Simulation summary

Q: What does PBE+SOC give for a nanosheet of molybdenum(IV) selenide (MoSe2)?
A: The electron affinity χ is 3.79 eV.

Q: What does HSE06@PBE give for a nanosheet of gallium monoselenide (GaSe) (bilayer, one layer rotated by 180°, Se at the hollow site)?
A: The electron affinity χ is 3.69 eV.

Q: What does HSE06 give for a nanosheet of MoSeTe (two monolayers in the same orientation, selenium above tellurium) (remark: doubtful)?
A: The electron affinity χ is 3.30 eV.

Task: estimate the PBE+D3 result for a nanosheet of ordered In0.5Ga0.5S (parallel-stacked bilayer with S in the hollow position) (remark: doubtful).
Answer: electron affinity χ 4.25 eV

Task: estimate the optB86b-vdW result for a nanosheet of WSeTe (bilayer, 180° twist, Se on top of Te) (remark: doubtful).
Answer: electron affinity χ 3.35 eV

Q: What does HSE06@PBE give for a sheet of Ga2SeS (two layers, turned 180°, S over a hollow) (remark: doubtful)?
A: The electron affinity χ is 3.41 eV.

Task: estimate the PBE+D3(BJ) result for a nanosheet of tungsten(IV) sulfide (WS2) (bilayer, one layer rotated by 180°, S at the hollow site).
Answer: electron affinity χ 3.85 eV

Q: What does HSE06 give for a nanosheet of Ge2SbBiSe5 (bilayer, parallel stacking, Se over Se)?
A: The electron affinity χ is 4.63 eV.

Task: estimate the r2SCAN result for a sheet of GeSb2Te4 (remark: doubtful).
Answer: electron affinity χ 4.14 eV

Task: estimate the LDA result for a nanosheet of ordered In0.5Ga0.5S0.5Te0.5 (two monolayers in the same orientation, sulfur above gallium) (remark: doubtful).
Answer: electron affinity χ 4.13 eV

Q: What does LDA give for a sheet of PtSe2 (two layers, parallel, Se over Pt)?
A: The electron affinity χ is 4.73 eV.

Task: estimate the HSE06 result for a nanosheet of titanium(IV) selenide (TiSe2) (bilayer, one layer rotated by 180°, Se directly above Se).
Answer: electron affinity χ 5.32 eV